gaseous Fe(CO)2(NO) (name: dicarbonyl(nitrosyl)iron) was studied in G0W0@ωB97X-D3(BJ)//ωB97X-D3(BJ) (remark: not checked against measurements; spin-contaminated), where its vertical ionization energy from occupied level 1 (counted from the HOMO, degenerate levels as one) equals 7.6 eV, its vertical ionization energy from occupied level 2 (counted from the HOMO, degenerate levels as one) equals 7.9 eV, its vertical ionization energy from occupied level 3 (counted from the HOMO, degenerate levels as one) equals 8.4 eV, its vertical ionization energy from occupied level 4 (counted from the HOMO, degenerate levels as one) equals 8.5 eV, its vertical ionization energy from occupied level 5 (counted from the HOMO, degenerate levels as one) equals 9.1 eV and its vertical ionization energy from occupied level 6 (counted from the HOMO, degenerate levels as one) equals 9.7 eV. one nitrogen atom introduced into the amorphous W64B20N16 structure (in one cell, at the highest saddle of the easiest endless path, with nearby atoms B 1.41, W 2.02, W 2.06 Å away, without zero-point energy) was studied in r2SCAN (remark: not checked against measurements; a site's energy may be too low, if the glass itself settled; a most stable site has a host atom moved to another place, and a lower one may have been missed; exchange with the host's own atoms wasn't searched, and may be easier; for H in metallic glasses such barriers are mostly above the measured ones; a learned potential made the glass), where its diffusion barrier equals 2.71 eV. Within harmonic transition-state theory on RPBE//rev-vdW-DF2, the reaction Ir(EtCp)(chd)* → Ir(EtCp)* + chd* on Ir(211) precovered with 7.7 NH per nm² (1.82 nm² cell, chd: 1,3-cyclohexadiene) (remark: an adsorbate's ring lies on the surface, and has nearly left its metal; the barrier may be too high, as the path starts above the reactants' lowest state; may be too fast, as any rise to the separated fragments isn't counted; the reactant is unbound in this method, so this means little) is found to have a base-10 logarithm of the forward reaction rate constant in s⁻¹ at 200 °C of 2.6, a base-10 logarithm of the forward reaction rate constant in s⁻¹ at 300 °C of 4.5 and a base-10 logarithm of the forward reaction rate constant in s⁻¹ at 400 °C of 5.7. Within HSE06 on r2SCAN+rVV10 geometries, an α-In2Se3-like In2S3 homobilayer in AbBcA BaCcB registry (bottom layer tetrahedral side down, top layer tetrahedral side up) (under a vertical pressure of 8 GPa, sites lettered from the bottom, anions in capitals) (remark: not checked against measurements; a layer's own planes slip at some shifts, so it may keep its form only by symmetry) is found to have a calculated bandgap of 1.36 eV.